Computed values

Q: What does PET-MAD-S 1.6 (machine-learned potential) give for SiO<sub>2</sub> (#1) (biaxial ε<sub>∥</sub> = +0.5%, (001) plane)?
A: The elastic strain energy is 0.264 meV per atom and the mean biaxial stress (tension positive) is 0.503 GPa.

Q: What does DFT-PBE give for Hf2Si2SO7 (Cm)?
A: The formation energy from the elements is -2.79 eV/atom.

Task: estimate the MACE-MPA-0 (machine-learned potential) result for PtCu (#187).
Answer: formation energy from the elements -0.14 eV/atom

Q: What does DFT-PBEsol give for anatase (TiO<sub>2</sub>) (uniaxially strained by +2% along [110])?
A: The elastic strain energy is 2.360 meV per atom and the uniaxial stress (tension positive) is 3.465 GPa.